Simulation summary

Crystal & Symmetry & Case & Functional & Remark & Mean density of states in a window of roughly ±0.4 eV centred on E$_F$ [states/eV per atom] \\
\hline
Ta-W-Ir compound Ta$_3$WIr$_4$ & Pmmm & Ir-site Pt (next to 4 Ir, 6 Ta and 2 W), 1 out of 16 & BEEF-vdW & - & 0.635 \\
Pt-Ag-Bi compound PtAgBi$_6$ & R-3 & Ag-site Au, 1 out of 4 & PBEsol & doubtful & 0.466 \\